formula  symmetry  case  functional  remark  result
AuInSe2 (gold indium selenide)  I-42m  (103)-oriented surface, terminated by Se over In  r²SCAN+rVV10  -  filled surface states above valence top 0.28 eV; tensile surface stress averaged over directions 0.1 N/m
perovskite BaHfS3(100) surface  -  terminated by 2 S over Ba  DFT-r2SCAN  -  filled surface states above valence top 0.31 eV; tensile surface stress averaged over directions 0.5 N/m
wolframite InTaO4(11-1) surface  -  terminated by O over O and O  DFT-r2SCAN  -  filled surface states above valence top 0.39 eV; empty surface states below conduction bottom 0.23 eV; tensile surface stress averaged over directions 2.1 N/m
BaCrF5 (barium chromium fluoride)  P2_12_12_1  (010)-oriented surface, terminated by a half layer of F over BaCrF, F, a half layer of F and F  r²SCAN+U  -  filled surface states above valence top 0.70 eV; empty surface states below conduction bottom 0.73 eV; tensile surface stress averaged over directions 0.5 N/m
γ-Li3PS4(010) surface  -  terminated by Li2S2 over PS  DFT-r2SCAN  -  filled surface states above valence top 0.14 eV; tensile surface stress averaged over directions 0.1 N/m
SrGeTeO6(11-22) surface  P312  terminated by O over 2 O  DFT-r2SCAN  -  filled surface states above valence top 0.86 eV; empty surface states below conduction bottom 0.50 eV; tensile surface stress averaged over directions 0.9 N/m
YPO4(001) surface  P2_1/c  terminated by a half layer of O over Y  DFT-r2SCAN  -  filled surface states above valence top 0.61 eV; empty surface states below conduction bottom 0.17 eV; tensile surface stress averaged over directions 1.1 N/m
Rb2CrO4 (rubidium chromium oxide)  Pnma  (100)-oriented surface, terminated by Rb over O  DFT-r2SCAN  -  filled surface states above valence top 0.14 eV; tensile surface stress averaged over directions 0.1 N/m
La3InO6 (lanthanum indium oxide)  Cmc2_1  (100)-oriented surface, terminated by a half layer of O over La, a half layer of O and LaInO2  DFT-r2SCAN  -  filled surface states above valence top 0.29 eV; tensile surface stress averaged over directions -0.1 N/m
mawbyite (PbFe2(AsO4)2(OH)2)  -  (20-1)-oriented surface, terminated by a half layer of PbFe2 over 2 O  r²SCAN+U  -  filled surface states above valence top 0.16 eV; tensile surface stress averaged over directions 0.3 N/m
Ga2AlVO6 (gallium aluminum vanadium oxide)  C2/c  (001)-oriented surface, terminated by O over 2 O  r²SCAN+U  -  filled surface states above valence top 0.57 eV; tensile surface stress averaged over directions 0.7 N/m
Pr3AsS5Cl2  Cc  (010) surface, ending in half a plane of S over 2 Cl, As, 3 Pr, half a plane of S and 3 S  DFT-r2SCAN  4f levels left out  filled surface states above valence top 0.25 eV; empty surface states below conduction bottom 0.27 eV; tensile surface stress averaged over directions 0.6 N/m
NaAuO2 (sodium gold oxide)  Cmcm  (100)-oriented surface, terminated by NaAuO2 over NaAuO2  DFT-r2SCAN  -  filled surface states above valence top 0.53 eV; tensile surface stress averaged over directions -0.4 N/m
ordered Mg0.75Cd0.25Te(100) surface  P-43m  terminated by a half layer of Mg over 2 Te  r²SCAN+rVV10  -  filled surface states above valence top 0.78 eV; tensile surface stress averaged over directions -0.4 N/m
Na3NiH5  Cmcm  (110) surface, ending in H over Na  DFT-r2SCAN  -  filled surface states above valence top 0.30 eV; tensile surface stress averaged over directions -0.1 N/m
Sr2SiO3Cl2(110) surface  I4/m  terminated by a half layer of Cl over 2 O  DFT-r2SCAN  -  filled surface states above valence top 0.53 eV; empty surface states below conduction bottom 0.19 eV; tensile surface stress averaged over directions 0.6 N/m
Ca5MnO6  C2/m  (201) surface, ending in half a plane of Mn over O  r²SCAN+U  -  filled surface states above valence top 0.16 eV; empty surface states below conduction bottom 1.48 eV; tensile surface stress averaged over directions 0.4 N/m
Cs2ZnBr4 (cesium zinc bromide)  Pnma  (001)-oriented surface, terminated by Cs over 2 Br  r²SCAN+rVV10  -  filled surface states above valence top 0.14 eV; tensile surface stress averaged over directions 0.1 N/m
CuI (copper iodide)  P-3m1  (01-11)-oriented surface, terminated by Cu over I  r²SCAN+rVV10  -  filled surface states above valence top 0.21 eV; empty surface states below conduction bottom 0.25 eV; tensile surface stress averaged over directions 0.1 N/m
La2O(CN2)2(110) surface  C2/c  terminated by N over C  DFT-r2SCAN  -  filled surface states above valence top 0.26 eV; tensile surface stress averaged over directions 0.4 N/m
TbBi2O4Br  P4/mmm  (001) surface, ending in half a plane of Br over Bi  DFT-r2SCAN  4f levels left out  filled surface states above valence top 0.11 eV; tensile surface stress averaged over directions 0.3 N/m
ordered Ba0.5Sr0.5As(10-10) surface  P-62m  terminated by Ba over 2 As  r²SCAN+rVV10  -  filled surface states above valence top 0.43 eV; tensile surface stress averaged over directions -0.1 N/m
Ag2In2Te3S(001) surface  C2  terminated by a half layer of Te over Ag  r²SCAN+rVV10  -  filled surface states above valence top 0.11 eV; tensile surface stress averaged over directions 0.1 N/m
ErZnAsO  P4/nmm  (101) surface, ending in As over ZnO  DFT-r2SCAN  4f levels left out  filled surface states above valence top 0.35 eV; tensile surface stress averaged over directions 1.1 N/m
CuNiO2 (copper nickel oxide)  C2/m  (110)-oriented surface, terminated by O over CuNi  r²SCAN+U  -  filled surface states above valence top 0.28 eV; empty surface states below conduction bottom 0.31 eV; tensile surface stress averaged over directions 0.9 N/m
ordered Ga0.5Al1.5O3(100) surface  P-1  terminated by 2 O over 2 Al  DFT-r2SCAN  -  filled surface states above valence top 1.40 eV; empty surface states below conduction bottom 0.18 eV; tensile surface stress averaged over directions -1.3 N/m
Ba4CaS5  R-3m  (10-17) surface, ending in half a plane of Ca over S  r²SCAN+rVV10  -  filled surface states above valence top 0.17 eV; tensile surface stress averaged over directions 0.1 N/m
Ba2MgTeO6  Fm-3m  (111) surface, ending in half a plane of Mg over BaO3  DFT-r2SCAN  -  filled surface states above valence top 0.17 eV; tensile surface stress averaged over directions -0.9 N/m
IrSbS(100) surface  Pca2_1  terminated by SbS over Ir  DFT-r2SCAN  -  filled surface states above valence top 0.51 eV; empty surface states below conduction bottom 0.39 eV; tensile surface stress averaged over directions -0.3 N/m
InGa3Sb4  P-43m  (210) surface, ending in half a plane of InGa over Sb  r²SCAN+rVV10  -  filled surface states above valence top 0.22 eV; tensile surface stress averaged over directions 0.9 N/m
In2GeS4(301) surface  Pnma  terminated by 2 S over 2 S and In  DFT-r2SCAN  -  filled surface states above valence top 0.12 eV; tensile surface stress averaged over directions 0.6 N/m
Rb2NaMnO4  P21/m  (10-1) surface, ending in Rb over O  r²SCAN+U  -  filled surface states above valence top 0.10 eV; tensile surface stress averaged over directions 0.3 N/m